Simulation summary

formula; case; method; remark; ΔE_IS vs. neutral site + H2(g) [eV]
an O vacancy near the interface of HfSiO4 on Si(001); 2.7 Å into the amorphous HfSiO4 from interface 1, the upper (001) face of Si against HfSiO4, total charge 0, reaction: the O vacancy + H2 → 2 H on its cations; HISS; "one path at one site in one model; an end point may not be fully relaxed; not checked against measurements"; 0.15